r2SCAN meta-GGA predicts that neutral V_O in BiPd₂O₄ [P1̄] has a total magnetic moment difference (cell with one vacancy minus perfect cell) of 0.00 Bohr magnetons.

r2SCAN+rVV10 predicts that CuIn3Sb2Te2 [C2] has a mean atomic volume of 32.4 A^3/atom.

r2SCANh predicts that HgZn₁₅Al₁₆O₁₆N₁₆ [Cm] has a theoretical energy gap including spin-orbit interaction of 3.10 eV, a mass density of 4.90 g/cm^3 and an E_hull (compound itself excluded from the hull) of 41 meV/atom.

r2SCAN+rVV10, against HSE06's band edges predicts that interstitial Na in Mg2HgTe3 [Cc] has a donor energy level below the bottom of the conduction band of 0.41 eV, a defect acceptor level above the valence band edge of 1.67 eV and a deepest defect energy level (above the VBM or below the CBM, whichever is closer) of 0.41 eV.

r2SCAN meta-GGA gives Bi₃₁FeO₃₂Se₁₆ [P4mm] a formation enthalpy of -1.04 eV atom⁻¹.

the study of doping limits (r2SCAN, against HSE06's band edges) predicts that In₂SnTe [I4̄2d] has a depth of the n-type pinning level below the bottom of the conduction band of -0.53 eV and a p-type pinning energy relative to the VBM of 0.11 eV.

r2SCAN meta-GGA gives rhombohedral BiFeO3 [R3c] a magnetization M of 0.00 μB per atom. When BiFeO3 (perovskite) is measured, the saturation moment per atom is 0.01 μB (in a saturating field, 5 K, weak ferromagnetism of canted antiferromagnet, epitaxial film, SQUID magnetometry).

HSE06 hybrid DFT gives La₃MoSi₆O₁₈ [P3] a theoretical band gap E_g of 3.70 eV.

r2SCAN+U+rVV10 gives the (010) Co₂P₂O₇ surface [P2₁/c] a surface energy γ of 0.85 J m-2.

RPA, on RPBE's structures predicts that the (110) Pr₂PtZn surface [Fm3̄m] (sites: 2) has a CO adsorption energy E_ads calculated within the random-phase approximation (RPA) of -0.85 eV.

r2SCAN meta-GGA predicts that Ruddlesden–Popper Sr₄V₃O₁₀ has a mass density of 5.37 g/cm^3, a cohesive energy of 5.96 eV atom⁻¹ and an electronic density of states at the Fermi level N(E_F) of 0.213 per eV per atom.

r2SCAN meta-GGA predicts that BaMg₉Rh₂ [I4₁/amd] has a formation enthalpy of -0.25 eV atom⁻¹.

r2SCAN meta-GGA predicts that Sc₂Co₂Al [Immm] has a maximum local magnetic moment of 0.83 Bohr magnetons, a μ_0M_s of 0.00 T, a magnitude of the spin polarization at the Fermi level of 0.00 % and an energy of the lowest non-ferromagnetic order relative to the ferromagnetic state of -7 meV per magnetic atom.

r2SCAN+rVV10 predicts that Li₄TiS₄ [I4̄2m] has a magnetization M of 0.00 μB per atom.

r2SCAN meta-GGA gives NaBO2 [R-3c] a shallow-donor binding energy in the hydrogenic effective-mass approximation of 281.71 meV, an a_B* of a hydrogen-like donor of 4.3 Å and an effective static dielectric constant seen by a point charge of 6.8.

r2SCAN meta-GGA predicts that FeSc₂₄Se₂₃S₂₄ [P1] has a mean atomic volume of 21.2 A^3/atom.